Simulation summary

Within r²SCAN, Co2Fe6Ni6PdPt (Fmm2) is found to have an energy of formation of -0.11 eV per atom. Ru2Ta(0 0 1) (I4_1/amd) (18.0 Å thin film) was studied in GGA-PBEsol, where its density of states within about 0.2 eV of the Fermi level equals 0.933 states/eV per atom. Within vdW-DF-C09, CuHfPd(1 1 0) (P4/mmm) (7.1 Å thin film) is found to have a density of states within about 0.2 eV of the Fermi level of 0.644 states/eV per atom. Within r²SCAN, the As_S× defect (site 2 of 2) in As3PS4Y8 (R-3m) (32-atom supercell) is found to have a density of states within about 0.4 eV of the Fermi level of 0.293 states/eV per atom. The (100) surface of RbCa2Cl5 (Immm) (8.4 Å film) was studied in HSE, where its calculated band gap equals 5.79 eV. The Br_Se defect in AlCu2GaSe4 (I-42m) (on 1 of 16 sublattice sites) was studied in DD-r2SCANH (remark: doubtful), where its calculated widest gap near the Fermi level equals 0.811 eV, its net spin moment of the cell equals 0.000 μB and its largest spin moment on one atom equals 0.000 μB. In experiments on undoped CuAl0.5Ga0.5Se2 (alloy), the band gap is 2.21 eV (single crystal, 10 K, from A exciton series, wavelength-modulated reflectivity). AlCu2GaSe2Te2 (C2) was studied in r²SCAN, where its shear modulus (Hill average) equals 29.15 GPa, its Young's modulus (Hill average) equals 75.52 GPa, its energy of mixing from CuAlSeTe and CuGaSeTe in the I212121 structure equals 0.752 meV/atom, its Poisson's ratio (Hill average) equals 0.295, its longitudinal speed of sound in a polycrystal equals 4.312 km/s and its transverse speed of sound in a polycrystal equals 2.324 km/s. The V_Ti× defect (site 1 of 2) in IrTi3 (Immm) (Ti-rich limit, 36-atom supercell) was studied in PET-OMat-S (machine-learned potential), where its defect formation energy equals 2.89 eV.